Computed values

Crystal, Space group, Case, Method, Remark, Result
hexagonal Ni2Ge, "P63/mmc, hexagonal", at 10 gigapascals, SCAN, "doubtful: the average over energy may be far from the value at the Fermi level itself, and can even change the other way", DOS near EF (about ±0.2 eV) 0.569 states/eV per atom
HfSnSe2Te2, -, sheet, LDA, -, DOS near EF (about ±0.2 eV) 0.272 states/eV per atom
orthorhombic NiHfGe2Si2, "F222, orthorhombic", -, PBEsol, -, DOS near EF (about ±0.2 eV) 0.559 states/eV per atom
RbC8, P6/mmm, +3% biaxial strain in the (0001) plane, PBE, -, DOS near EF (about ±0.2 eV) 0.242 states/eV per atom; E_strain 44.40 meV/atom; average in-plane stress (tensile positive) 16.69 GPa
rhombohedral V2Nb2TaN5, "R3m, rhombohedral", at 4 gigapascals, PBEsol, -, DOS near EF (about ±0.2 eV) 0.627 states/eV per atom
Li8S, Immm, -, rev-vdW-DF2, -, DOS near EF (about ±0.2 eV) 0.341 states/eV per atom
tetragonal WGeSi, "I4mm, tetragonal", -, PBE, -, DOS near EF (about ±0.2 eV) 0.176 states/eV per atom; mean magnitude of the group velocity on the Fermi surface 4.766 10⁵ m/s; shear modulus (VRH average) 150.3 GPa; VRH Young's modulus 355.2 GPa; elastic stiffness c11 347.7 GPa; elastic stiffness c12 116.5 GPa
rhombohedral MgGePBi, "R3m, rhombohedral", -, PBE, -, DOS near EF (about ±0.2 eV) 0.373 states/eV per atom; mean magnitude of the group velocity on the Fermi surface 7.176 10⁵ m/s